| Compound | Space group | System | Functional | Remark | Magnetic moment per atom [μ_B/atom] |
|---|---|---|---|---|---|
| Bi₂CoAlO₆ | Pmm2, no. 25 | -2.4% (001) biaxial strain | rev-vdW-DF2 | not the ground state | 0.40 |